| Formula | Symmetry | Theory | CBM effective mass [mₑ] |
|---|---|---|---|
| H1 I1 O4 Zn1 | #9 | r²SCAN+rVV10 | 1.70 |